Calculated properties

Crystal & Functional & Remark & Hole barrier from the film into the substrate [eV] & Electron barrier from the substrate into the film [eV] \\
\hline
orthorhombic SiS2(010)/tetragonal InGaAs2(112) [zincblende (110)] & r²SCAN+rVV10 with HSE06 band edges & - & -2.00 & 1.32 \\
tetragonal ZnSnAs2(101)/hexagonal Si3N4(11-20) & r²SCAN+rVV10 with HSE06 band edges & - & 2.74 & -2.40 \\
cubic LaAlO3(110)/rhombohedral ZnSnF6(01-12) & r²SCAN+rVV10 with HSE06 band edges & - & 3.05 & 1.60 \\
P4/nmm SrHCl(001) on P63/mmc MgMoN2(10-12) & r²SCAN+rVV10 with HSE06 band edges & - & -3.14 & 0.63 \\
P21/c La2SiO5(100) on P42/nmc HfO2(001) & r²SCAN+rVV10 with HSE06 band edges & - & 1.03 & 0.97 \\
I-42d CuInS2(110) on F-43m DyNiSb(110) & r²SCAN+rVV10 with HSE06 band edges & 4f levels left out & -0.76 & -0.01 \\
antifluorite Be2C(111)/enargite-type Cu3PSe4(110) & r²SCAN+rVV10 with HSE06 band edges & - & 0.56 & 1.40 \\
tetragonal Tb2O2Te(101)/rhombohedral Al4C3(0001) & r²SCAN+rVV10 with HSE06 band edges & 4f levels left out & 0.42 & 0.04 \\